{"formula": "Si(100) 2×1 with both atoms of every dimer bearing one Cl", "case": "etch step (*Si)2(*SiCl)SiCl + HCl(g) → (*Si)(*SiCl)SiCl2 + *SiH (HCl breaking the Si-Si back bond), 1.18 nm² cell", "xc": "ωB97M-V//r²SCAN+rVV10 with a CCSD(T) cluster correction", "remark": "not checked against measurements", "adsorption energy before reaction (negative if bound) [eV]": -0.15, "reaction energy (from the separated reactants to the product) [eV]": 0.15}